DFT results

LaRu2As2 (P4/nmm); r2SCAN; mean Bader effective charge QB of La: 1.56 e; mean Bader effective charge QB of Ru: -0.39 e; mean Bader effective charge QB of As: -0.39 e